| Crystal | Space group | System | experiment | Functional | Remark | Electron affinity [eV] |
|---|---|---|---|---|---|---|
| ZnSiN2 | R3m | (11-20) surface, 6.1 Å film | - | PBE | - | 4.24 |
| InGa2Al3Te6 | - | sheet | - | HSE06@PBE | doubtful | 3.13 |
| ZrS2 | P21/c | (001) surface, 6.2 Å film | - | HSE06@PBE | - | 4.80 |
| rhombohedral AgBiPI(11-20) | R3m | 4.1 Å film | - | PBEsol | - | 3.83 |
| tetragonal ordered Mg0.2Hg0.8Te(100) | I-4m2 | 6.9 Å film | - | PBEsol | - | 4.15 |
| monoclinic BiIn2SbTe6 | Cm | 2D sheet, 1 layer | - | PBE+D3(BJ) | doubtful | 5.04 |
| Cd3Se2Te | P63mc | (10-10) surface, 7.6 Å film | - | r2SCAN | - | 4.12 |
| InGaNAs | R3m | (11-20) surface, 5.4 Å film | - | LDA | - | 4.77 |
| monoclinic SnPtS2Se2 | P2/m | 2D sheet, 3 layers | - | r²SCAN+rVV10 | - | 4.88 |
| wurtzite AlN | P63mc | (10-10) surface, 8.1 Å film | AlN (P63mc): electron affinity = 1.9 eV | PBE | - | 3.06 |
| ZrO2 | - | (100) film, about 9 Å thick, with Ti for the outermost Zr | - | BLYP | - | 4.22 |
| rhombohedral ordered AlP0.5As0.5(11-20) | R3m | 11.9 Å film | - | HSEsol | - | 4.24 |
| orthorhombic ordered CsGaBr1.5Cl1.5(110) | Fmm2 | 7.5 Å film | - | r2SCAN | - | 2.85 |
| monoclinic Al2GeSiO7(010) | Cm | 11.8 Å film | - | PBEsol | - | 4.21 |
| monoclinic Si2GeN4(010) | P21/m | 4.5 Å film | - | PBEsol | - | 5.53 |
| stishovite (SiO2) | - | (001) facet, 4.0 Å film | SiO2 (amorphous): electron affinity = 0.9 eV (300 K, approximate) | PBE | - | 4.77 |